Computed values

compound; system; method; remark; passivation reaction energy (negative if exothermic) exchanging atoms with N2 molecules and graphite (Fermi level at mid-gap of 4H-SiC) [eV]
Si vacancy with 2 N in place of 2 C beside it near the interface of SiO2 on the polar faces of 4H-SiC; interface 1 (SiO₂ on the silicon face, (0001), of 4H-SiC), 3.2 Å into the 4H-SiC; HSE06 hybrid DFT; "one site in one model; the defect moves or rebonds away from this site; not checked against measurements"; -5.62